Calculated properties

- RbLiPaBr6 (P-31c): r2SCAN+rVV10 depth of the opposite-spin VBM below the overall VBM 2.44 eV, opposite-spin conduction band edge above the CBM 0.41 eV